Ga$_2$B$_3$As$_3$Sb$_2$ in No. 44; GGA-PBEsol; cell volume per atom: 18.7 A^3/atom
MgCdZnS3 in R3m; r2SCAN meta-GGA; electron band mass: 0.21 m_e
Al$_5$N$_2$P$_2$Sb in No. 160, uniaxial [11-20] strain of +2.25%; GGA-PBEsol (remark: without LO-TO splitting); highest-frequency Γ mode without LO–TO splitting: 699 cm⁻¹
AlO in No. 139; WC; calculated min. direct gap: 3.167 eV